Calculated properties

[DFT (r2SCAN)] amorphous indium gallium zinc oxide with an atomic ratio of In:Ga:Zn = 2:3:1, O atom (bonded to 1 In and 2 Ga; 2.82 Å from the defect) at interstitial H (charge -1; as H on metal; nearest metals Ga at 1.6 Å, In at 1.9 Å, Ga at 2.9 Å, In at 3.3 Å and Ga at 3.4 Å) (remark: not checked against measurements; a learned potential made the glass; usually not the lowest form at this charge; includes a lasting rearrangement of the glass; without the cell's charged background, about 0.2 eV higher per unit of positive charge; with the core hole its sign may differ): O 1s binding energy shift without final-state effects, relative to the O average in the defect-free film = -0.55 eV, defect-induced initial-state shift in the O 1s binding energy of the same atom = 0.06 eV